- Cs2LiCuCl4 (Fddd, orthorhombic): r²SCAN+rVV10 energy above hull 11 meV/atom, cohesive energy 3.43 eV/atom, density 3.51 g/cm³
- RbKCuAs (P2_1/m, monoclinic): r²SCAN+rVV10 energy of formation -0.4 eV/atom
- ZrMnSi2 (Pbam, orthorhombic): DFT (r2SCAN) net moment 0.0 μB/atom
- SrFe(PO4)F2 (P2_1/c, monoclinic): r²SCAN+U distance to the next valence band of its spin 0.00 eV
- Pt3Sn2Bi (Cmcm, orthorhombic): DFT (r2SCAN) resistivity times mean free path along worst axis 19.9 ×10⁻¹⁶ Ω m²
- Sc3Pt4Ge4 (Immm, orthorhombic): DFT (r2SCAN) states at the Fermi level 0.34 per eV per atom
- Y2Rh3Al9 (Cmcm, orthorhombic): DFT (r2SCAN) volume 17 Å³/atom
- BaRhAl (Pnma): DFT (r2SCAN) resistivity times mean free path along worst axis 23.3 ×10⁻¹⁶ Ω m²
- matlockite-type TbOCl: DFT (r2SCAN) electron mass (in the ab plane) 0.46 m_e, electron mass (along c) 0.69 m_e
- Nb3V3B4 (Amm2, orthorhombic): DFT (r2SCAN) unscreened plasma energy of free electrons 4.08 eV, least unscreened plasma energy over polarisations 3.75 eV, lowest plasmon 22.54 eV, sunlight absorbed by an opaque piece 42 %, daylight through a 10 nm film 20 %, width of hyperbolic range 0.00 eV
- NaSeF5 (Pnma): DFT (r2SCAN) mean Bader charge (Na) 0.92 e, mean Bader charge (Se) 2.44 e, mean Bader charge (F) -0.67 e
- BaIrSnGe (P4/nmm, tetragonal): DFT (r2SCAN) permittivity at 633 nm (ε1) -5.4, permittivity at 633 nm (ε2) 15